harmonic transition-state theory on rev-vdW-DF2 run on the reaction MoOCl* → MoCl* + O* on Mo(111) (remark: this method missed its lab check on barriers) finished: log10 of the forward rate constant in s⁻¹ at 200 °C = 4.8, log10 of the forward rate constant in s⁻¹ at 300 °C = 6.2, log10 of the forward rate constant in s⁻¹ at 400 °C = 7.2, log10 of the reverse rate coefficient in s⁻¹ per surface site at 300 °C, for unit coverages of the reacting species = 7.1
harmonic transition-state theory on optB88-vdW//rev-vdW-DF2 run on the reaction CH2C* → CH2* + C* on Mo/N-terminated β-Mo2N(001) (remark: the same calculation in rev-vdW-DF2 missed its lab check on barriers) finished: log10 of the forward rate constant in s⁻¹ at 200 °C = 0.8, log10 of the forward rate constant in s⁻¹ at 300 °C = 3.0, log10 of the forward rate constant in s⁻¹ at 400 °C = 4.5, log10 of the reverse rate coefficient in s⁻¹ per surface site at 300 °C, for unit coverages of the reacting species = 0.7
harmonic transition-state theory on optB88-vdW//rev-vdW-DF2 run on dissociation step *CNH → *NH + *C on the (0001) facet of Ru (remark: the same calculation in rev-vdW-DF2 missed its lab check on barriers) finished: log10 of the forward rate constant in s⁻¹ at 200 °C = 2.4, log10 of the forward rate constant in s⁻¹ at 300 °C = 4.2, log10 of the forward rate constant in s⁻¹ at 400 °C = 5.5, log10 of the reverse rate coefficient in s⁻¹ per surface site at 300 °C, for unit coverages of the reacting species = -3.6
harmonic transition-state theory on RPBE//rev-vdW-DF2 run on the reaction CH2* → CH* + H* on Si-terminated NiSi2(111) finished: log10 of the forward rate constant in s⁻¹ at 200 °C = -1.8, log10 of the forward rate constant in s⁻¹ at 300 °C = 0.7, log10 of the forward rate constant in s⁻¹ at 400 °C = 2.6, log10 of the reverse rate coefficient in s⁻¹ per surface site at 300 °C, for unit coverages of the reacting species = 4.4
harmonic transition-state theory on optB88-vdW//rev-vdW-DF2 run on the reaction Al(CH3)(Cp)* → Al(Cp)* + CH3* on Al-terminated RuAl(100) (remark: the same calculation in rev-vdW-DF2 missed its lab check on barriers; the saddle has no imaginary mode on a rigid slab) finished: log10 of the forward rate constant in s⁻¹ at 200 °C = 7.3, log10 of the forward rate constant in s⁻¹ at 300 °C = 8.4, log10 of the forward rate constant in s⁻¹ at 400 °C = 9.1, log10 of the reverse rate coefficient in s⁻¹ per surface site at 300 °C, for unit coverages of the reacting species = 10.0
harmonic transition-state theory on r2SCAN+rVV10//rev-vdW-DF2 run on elementary step SiBrI₃* → SiBrI₂* + I* on the Si-terminated (210) surface of TiSi (cell with b < c < a) (remark: the same calculation in rev-vdW-DF2 missed its lab check on barriers; an adsorbate has partly split; it probably has a faster way to split; further bonds break past the saddle) finished: log10 of the forward rate constant in s⁻¹ at 200 °C = 10.7, log10 of the forward rate constant in s⁻¹ at 300 °C = 10.9, log10 of the forward rate constant in s⁻¹ at 400 °C = 11.1
harmonic transition-state theory on rev-vdW-DF2 run on bond scission in adsorbed CH₂NH₂ yielding CH₂NH* + H* on the Si/Ti-terminated (131) plane of the C54 polymorph of TiSi₂ (Miller indices for a < b < c) (remark: this method missed its lab check on barriers) finished: log10 of the forward rate constant in s⁻¹ at 200 °C = 4.8, log10 of the forward rate constant in s⁻¹ at 300 °C = 6.2, log10 of the forward rate constant in s⁻¹ at 400 °C = 7.2, log10 of the reverse rate coefficient in s⁻¹ per surface site at 300 °C, for unit coverages of the reacting species = 4.5
harmonic transition-state theory on RPBE//rev-vdW-DF2 run on fragmentation of adsorbed Mo(OH)Cl₄ into MoCl₄ and OH adspecies on Si-terminated Mo₃Si(110) finished: log10 of the forward rate constant in s⁻¹ at 200 °C = 10.6, log10 of the forward rate constant in s⁻¹ at 300 °C = 11.0, log10 of the forward rate constant in s⁻¹ at 400 °C = 11.3, log10 of the reverse rate coefficient in s⁻¹ per surface site at 300 °C, for unit coverages of the reacting species = 8.6
harmonic transition-state theory on RPBE//rev-vdW-DF2 run on SiHN(C(CH₃)(NCH₃))(CH₃)* → SiN(C(CH₃)(NCH₃))(CH₃)* + H* on the Si-terminated CoSi₂(111) surface finished: log10 of the forward rate constant in s⁻¹ at 200 °C = 3.1, log10 of the forward rate constant in s⁻¹ at 300 °C = 4.9, log10 of the forward rate constant in s⁻¹ at 400 °C = 6.2, log10 of the reverse rate coefficient in s⁻¹ per surface site at 300 °C, for unit coverages of the reacting species = -2.1
harmonic transition-state theory on rev-vdW-DF2 run on CH₃CH* + O* -> CH₂CH* + OH* on Cu (111) (remark: this method missed its lab check on barriers) finished: log10 of the forward rate coefficient in s⁻¹ per surface site at 200 °C, for unit coverages of the reactants = 7.1, log10 of the forward rate coefficient in s⁻¹ per surface site at 300 °C, for unit coverages of the reactants = 8.0, log10 of the forward rate coefficient in s⁻¹ per surface site at 400 °C, for unit coverages of the reactants = 8.7, log10 of the reverse rate coefficient in s⁻¹ per surface site at 300 °C, for unit coverages of the reacting species = 4.1
harmonic transition-state theory on r2SCAN+rVV10//rev-vdW-DF2 run on CH₃N(C)CH₂* dissociation to CH₃N(C)CH* + H* at the (111) surface of nickel (remark: the same calculation in rev-vdW-DF2 missed its lab check on barriers) finished: log10 of the forward rate constant in s⁻¹ at 200 °C = 7.1, log10 of the forward rate constant in s⁻¹ at 300 °C = 8.3, log10 of the forward rate constant in s⁻¹ at 400 °C = 9.1, log10 of the reverse rate coefficient in s⁻¹ per surface site at 300 °C, for unit coverages of the reacting species = 7.8
harmonic transition-state theory on r2SCAN+rVV10//rev-vdW-DF2 run on reaction Rh(cyclo[CH2CH2CHCHCH2CHCHCH])(Cp)* → Rh(Cp)* + cyclo[CH2CH2CHCHCH2CHCHCH]* on Rh(211) (remark: the same calculation in rev-vdW-DF2 missed its lab check on barriers; the barrier may be far too high, as the path may not begin at the reactant's lowest pose; the slab's lower magnetic state isn't used) finished: log10 of the forward rate constant in s⁻¹ at 200 °C = 4.1, log10 of the forward rate constant in s⁻¹ at 300 °C = 5.8, log10 of the forward rate constant in s⁻¹ at 400 °C = 7.0, log10 of the reverse rate coefficient in s⁻¹ per surface site at 300 °C, for unit coverages of the reacting species = -1.2
harmonic transition-state theory on optB88-vdW//rev-vdW-DF2 run on reaction CpH* → (Cp)* + H* on Si-terminated PtSi(011) (axes b < a < c) (remark: the same calculation in rev-vdW-DF2 missed its lab check on barriers; a much lower path may exist) finished: log10 of the forward rate constant in s⁻¹ at 200 °C = -1.0, log10 of the forward rate constant in s⁻¹ at 300 °C = 1.5, log10 of the forward rate constant in s⁻¹ at 400 °C = 3.3, log10 of the reverse rate coefficient in s⁻¹ per surface site at 300 °C, for unit coverages of the reacting species = 3.7, base-10 logarithm of the reactive sticking coefficient at 300 °C = 0.0
harmonic transition-state theory on r2SCAN+rVV10//rev-vdW-DF2 run on the reaction Ti(N(CH3)2)Cl2* → Ti(N(CH3)2)Cl* + Cl* on N/Ti-terminated TiN(100) (remark: the same calculation in rev-vdW-DF2 missed its lab check on barriers) finished: log10 of the forward rate constant in s⁻¹ at 200 °C = 2.8, log10 of the forward rate constant in s⁻¹ at 300 °C = 4.6, log10 of the forward rate constant in s⁻¹ at 400 °C = 5.8, log10 of the reverse rate coefficient in s⁻¹ per surface site at 300 °C, for unit coverages of the reacting species = 9.4
harmonic transition-state theory on optB88-vdW//rev-vdW-DF2 run on IrCl(CO)₃* + O* -> IrCl(CO)₂* + CO₂* on Ir (111) (remark: the same calculation in rev-vdW-DF2 missed its lab check on barriers; the saddle is only one stage's, and another may be higher; DFT didn't follow the whole path) finished: log10 of the forward rate coefficient in s⁻¹ per surface site at 200 °C, for unit coverages of the reactants = 0.1, log10 of the forward rate coefficient in s⁻¹ per surface site at 300 °C, for unit coverages of the reactants = 2.3, log10 of the forward rate coefficient in s⁻¹ per surface site at 400 °C, for unit coverages of the reactants = 3.8, log10 of the reverse rate coefficient in s⁻¹ per surface site at 300 °C, for unit coverages of the reacting species = 1.6
harmonic transition-state theory on RPBE//rev-vdW-DF2 run on the reaction C2H2* → 2 CH* on Pt(111) (remark: no saddle, as the path falls straight to the products) finished: log10 of the forward rate constant in s⁻¹ at 200 °C = 3.1, log10 of the forward rate constant in s⁻¹ at 300 °C = 4.8, log10 of the forward rate constant in s⁻¹ at 400 °C = 6.0, log10 of the reverse rate coefficient in s⁻¹ per surface site at 300 °C, for unit coverages of the reacting species = -1.2, base-10 logarithm of the reactive sticking coefficient at 300 °C = 0.0
harmonic transition-state theory on optB88-vdW//rev-vdW-DF2 run on conversion of Co(cyclo[CCHCHCHCH])* to Co* and cyclo[CCHCHCHCH]* on CoAl(110) with both Al and Co in the terminating layer (remark: the same calculation in rev-vdW-DF2 missed its lab check on barriers; the saddle has no imaginary mode on a rigid slab) finished: log10 of the forward rate constant in s⁻¹ at 200 °C = 6.2, log10 of the forward rate constant in s⁻¹ at 300 °C = 7.4, log10 of the forward rate constant in s⁻¹ at 400 °C = 8.3
harmonic transition-state theory on optB88-vdW//rev-vdW-DF2 run on the reaction Al(C2H5)2* + Ta(CH3)3Cl2* → Al(C2H5)2Cl* + Ta(CH3)3Cl* on Al-terminated Al3Ta(110) (remark: the same calculation in rev-vdW-DF2 missed its lab check on barriers; an adsorbed state has a lower form, perhaps behind a barrier; a lower minimum lies just before the saddle) finished: log10 of the forward rate coefficient in s⁻¹ per surface site at 200 °C, for unit coverages of the reactants = 13.0, log10 of the forward rate coefficient in s⁻¹ per surface site at 300 °C, for unit coverages of the reactants = 13.1, log10 of the forward rate coefficient in s⁻¹ per surface site at 400 °C, for unit coverages of the reactants = 13.1
harmonic transition-state theory on RPBE//rev-vdW-DF2 run on the reaction SiCl3OC(CH3)(CHC(CH3)(O))* → SiCl2OC(CH3)(CHC(CH3)(O))* + Cl* on Si-terminated IrSi(011) (axes b < a < c) (remark: a lower, chelated state may have been missed) finished: log10 of the forward rate constant in s⁻¹ at 200 °C = 2.1, log10 of the forward rate constant in s⁻¹ at 300 °C = 3.9, log10 of the forward rate constant in s⁻¹ at 400 °C = 5.1
harmonic transition-state theory on RPBE//rev-vdW-DF2 run on WBr₅* dissociation to WBr₄* + Br* at the (110) surface of tungsten (remark: it probably has a faster way to split; further bonds break past the saddle) finished: log10 of the forward rate constant in s⁻¹ at 200 °C = 11.8, log10 of the forward rate constant in s⁻¹ at 300 °C = 11.9, log10 of the forward rate constant in s⁻¹ at 400 °C = 12.0, log10 of the reverse rate coefficient in s⁻¹ per surface site at 300 °C, for unit coverages of the reacting species = 2.9, base-10 logarithm of the reactive sticking coefficient at 300 °C = 0.0
harmonic transition-state theory on rev-vdW-DF2 run on the reaction CH3CH* → CH3* + CH* on Al/Rh-terminated RhAl(110) (remark: this method missed its lab check on barriers) finished: log10 of the forward rate constant in s⁻¹ at 200 °C = -0.8, log10 of the forward rate constant in s⁻¹ at 300 °C = 1.7, log10 of the forward rate constant in s⁻¹ at 400 °C = 3.4, log10 of the reverse rate coefficient in s⁻¹ per surface site at 300 °C, for unit coverages of the reacting species = 4.6
harmonic transition-state theory on r2SCAN+rVV10//rev-vdW-DF2 run on the reaction Hf(NH)Cl4* → Hf(NH)Cl3* + Cl* on Hf/N-terminated HfN(100) (remark: the same calculation in rev-vdW-DF2 missed its lab check on barriers; the program warned about an electronic state; the barrier may be too low, as DFT didn't follow the whole path) finished: log10 of the forward rate constant in s⁻¹ at 200 °C = 6.4, log10 of the forward rate constant in s⁻¹ at 300 °C = 7.5, log10 of the forward rate constant in s⁻¹ at 400 °C = 8.3, log10 of the reverse rate coefficient in s⁻¹ per surface site at 300 °C, for unit coverages of the reacting species = 2.8
harmonic transition-state theory on r2SCAN+rVV10//rev-vdW-DF2 run on the reaction Al(CH3)2ClF* → Al(CH3)ClF* + CH3* on Al-terminated Al3Ti(110) (remark: the same calculation in rev-vdW-DF2 missed its lab check on barriers) finished: log10 of the forward rate constant in s⁻¹ at 200 °C = 2.1, log10 of the forward rate constant in s⁻¹ at 300 °C = 3.7, log10 of the forward rate constant in s⁻¹ at 400 °C = 4.9, log10 of the reverse rate coefficient in s⁻¹ per surface site at 300 °C, for unit coverages of the reacting species = 2.3
harmonic transition-state theory on rev-vdW-DF2 run on H₂O* + I* → HI* + OH* on δ-Ni₂Si(100) (Ni termination, b < a < c) (remark: this method missed its lab check on barriers) finished: log10 of the forward rate coefficient in s⁻¹ per surface site at 200 °C, for unit coverages of the reactants = -0.5, log10 of the forward rate coefficient in s⁻¹ per surface site at 300 °C, for unit coverages of the reactants = 1.6, log10 of the forward rate coefficient in s⁻¹ per surface site at 400 °C, for unit coverages of the reactants = 3.1, log10 of the reverse rate coefficient in s⁻¹ per surface site at 300 °C, for unit coverages of the reacting species = 11.8